1. low-cristobalite SiO₂ (101) facet terminated by single silanols at 4.9/nm², O atom (in C3H11HfO6Ti; bonded to C and Ti; one of 2 alike) of the adsorbed product of the step Hf-O-H* + Ti(OMe)4 → Hf-O-Ti(OMe)3* + MeOH (earlier: HfCl4 binds at O-H and loses Cl as HCl, then H2O replaces the grafted group's Cl with OH, releasing HCl (three times)), coverage = 0.61/nm2: HSE06 ΔSCF on r2SCAN+rVV10 geometries (remark: its lab check passed, but had no case like this; the product may have lower forms) O 1s core ionization energy (relative to the vacuum level of the surface with no adsorbate, calibrated using one experimental peak) 537.58 eV, oxygen 1s core-electron binding energy shift (ΔCEBE) from the same level in the substrate -0.37 eV
2. fluorine incorporated in place of oxygen in the amorphous InGaZnO₄ network, fourfold O site in the pristine host with Zn at 1.91 Å and In at 2.16, 2.16 and 2.29 Å, E_F = E_C, ½F₂ and ½O₂ as references: r2SCAN (remark: a learned potential made the glass; not checked against measurements; one site in one model) E_f (q = +1) -0.92 eV